Computed values

With r2SCAN meta-GGA, we obtain for As on Si's site next to N on C's site in 4H-SiC (P63mc) (4H polytype, charge 0, Cs symmetry, atom: the defect's N, with 3 Si as neighbours) a single-atom (Einstein) wavenumber (stiffest axis, with all other atoms held) of 794 cm-1, a single-atom (Einstein) wavenumber (middle axis, with all other atoms held) of 776 cm-1 and a single-atom (Einstein) wavenumber (softest axis, with all other atoms held) of 460 cm-1.
Calculations on B on Si's site next to Pt on Si's site in diamond cubic Si (Fd-3m) (charge -1, Cs symmetry, atom: the defect's B, with 3 Si and 1 Pt as neighbours) with r2SCAN meta-GGA yield a single-atom (Einstein) wavenumber (stiffest axis, with all other atoms held) of 639 cm-1, a single-atom (Einstein) wavenumber (middle axis, with all other atoms held) of 497 cm-1 and a single-atom (Einstein) wavenumber (softest axis, with all other atoms held) of 463 cm-1.
Calculations on the N-Y pair (N_O–Y_Hf) in monoclinic hafnium oxide (charge +4, at a 3-fold site of O, C1 symmetry, atom: the defect's N, with 2 O, 2 Hf and 1 Y as neighbours) with r2SCAN meta-GGA yield a single-atom (Einstein) wavenumber (stiffest axis, with all other atoms held) of 1056 cm-1, a single-atom (Einstein) wavenumber (middle axis, with all other atoms held) of 961 cm-1 and a single-atom (Einstein) wavenumber (softest axis, with all other atoms held) of 461 cm-1.